DFT results

Q: What does mTASK give for HfSbS$_4$ (space group C2/m, No. 12)?
A: The density of states within about 0.2 eV of the Fermi energy is 0.284 states/eV per atom.

Task: estimate the r2SCAN result for NbCrTe$_5$ (space group P2$_1$/m, No. 11).
Answer: heat of formation -0.4 eV/atom